1. Ni2BaP4 (Immm): r²SCAN mean on site force constant (Ba) 71 N/m, mean on site force constant (Ni) 150 N/m, mean on site force constant (P) 183 N/m
2. CaRb2H4 (I4/mmm): r²SCAN mean on site force constant (Rb) 25 N/m, mean on site force constant (Ca) 105 N/m, mean on site force constant (H) 33 N/m